Simulation summary

Calculations on the reaction Hf(Me2amd)2* + 2 F* → Hf vacancy + HfF2(Me2amd)2(g) (Me2amd = N,N'-dimethylacetamidinate) at a top Hf atom (originally bonded to 6 F; already out on the surface, 6.3 Å from its lattice site) on fluorinated monoclinic HfO2(-111), with 18.3 F per nm² (in a rebuilt form of the surface, 1.31 nm² cell) with HSE06-D3(BJ)//r2SCAN+rVV10 (remark: not checked against measurements; includes a rearrangement of the surface; the surface has many rebuilt forms, and lower ones may exist; the surface is metastable, as it has a lower form) yield a desorption energy of the etch product of 3.96 eV.